[DFT-HSE06] PbMgO₂(100) slab in P4/nmm, #129, 9.6 Å thick film: CBM depth below vacuum = 3.35 eV
[DFT-PBE] ordered Cd₀.₅Zn₀.₅S₀.₅Se₀.₅(11-20) slab in P3m1, #156, 8.2 Å thick film: surface energy γ = 0.27 J/m²
[DFT-PBE] Sc₃V₃Tl₂C₂ in P-4m2, #115: density of states N(E) averaged over approximately E_F ± 0.4 eV = 0.638 states/eV per atom, spin polarization around the Fermi energy = 4.50 %, largest atomic spin magnetic moment = 1.026 μB
[GFN1-xTB (tight binding)] TiPtSe₄ in P-3m1, #164 (remark: doubtful: it relaxed to a cell whose proportions differ from the given one's by over 8%): density of states N(E) averaged over approximately E_F ± 0.4 eV = 0.874 states/eV per atom